DFT results

Crystal  System  Method  Remark  Result
clean Mo(110) surface  pentanenitrile adsorbed, surface cell area 1.12 nm², p = 10 Pa  transition-state theory on r²SCAN+rVV10  -  log10 θ_mol,eq (fractional, non-reactive) at 250 °C 0.0
O vacancy in the vicinity of the a-InGaZnO4/a-SiO2 interface (model no. 2)  z = 0.4 Å into amorphous SiO2, with z = 0 at interface 1  HSE06  one site in one model; includes a wider rearrangement of the stack; this method missed its lab check  ε(+2/0) − E_VBM, a-InGaZnO4 1.55 eV